Calculated properties

Si(100)-(2×1), with one F on each dimer atom, etch step F2(g) → F (on a further Si) + F (on the site's neighbour Si and the site's own Sn), with the surface's Si-Sn (the named bond) parted (the first reaction of F2 near the Sn-Si back bond of (*Si)2SnF2; once the site has reacted with 1 F2; Sn in place of the reacting Si atom), 1.18 nm² cell / transition-state theory on HSE06-D3(BJ)//r2SCAN+rVV10 (remark: r2SCAN+rVV10 missed its lab check on barriers; another bond may react more easily; the saddle may be that of another motion) / log10 of the rate of crossing the barrier in s⁻¹ (from the gas at 1 Torr, per free site, 25 °C) 2.6 / log10 of the rate of crossing the barrier in s⁻¹ (from the gas at 1 Torr, per free site, 250 °C) 3.0 / log10 of the rate of crossing the barrier in s⁻¹ (from the gas at 1 Torr, per free site, 600 °C) 3.3
hydroxylated α-cristobalite SiO$_2$(101) (4.9 OH/nm², single silanols), etch step (*O)3SiBr + HF(g) → (*O)3SiF + HBr(g) (HF replacing Br), supercell cross-section 1.63 nm² / transition-state theory on rev-vdW-DF2//r2SCAN+rVV10 (remark: r2SCAN+rVV10 missed its lab check on barriers) / log10 of the rate of crossing the barrier in s⁻¹ (from the gas at 1 Torr, per free site, 25 °C) -14.6 / log10 of the rate of crossing the barrier in s⁻¹ (from the gas at 1 Torr, per free site, 250 °C) -7.3 / log10 of the rate of crossing the barrier in s⁻¹ (from the gas at 1 Torr, per free site, 600 °C) -3.3 / log10 of the rate constant of crossing the barrier in s⁻¹ (from the adsorbed state, 25 °C) -12.4 / log10 of the rate constant of crossing the barrier in s⁻¹ (from the adsorbed state, 250 °C) -1.8 / log10 of the rate constant of crossing the barrier in s⁻¹ (from the adsorbed state, 600 °C) 3.9